With DD-RSH-CAM, we obtain for orthorhombic BeCuSe2Tl in Cmme, orthorhombic a computed fundamental gap at the DD-RSH-CAM level of 1.82 eV.

With DD-RSH-CAM, we obtain for Sb2Te5O16F8 in P-1 a computed fundamental gap at the DD-RSH-CAM level of 5.27 eV.